Q: What does r2SCAN+rVV10 give for La5 O2 Zn2 [Ima2]?
A: The bulk modulus is 59 GPa.

Q: What does r2SCAN+rVV10 give for Cd1 Mg1 O14 Ta3 Tl3 [R3̄m]?
A: The bulk modulus is 150 GPa.

Q: What does r2SCAN give for Y3TaO7 [C2221]?
A: The bulk modulus is 148 GPa.

Q: What does r2SCAN give for SrSi4O9 [P21]?
A: The bulk modulus is 45 GPa.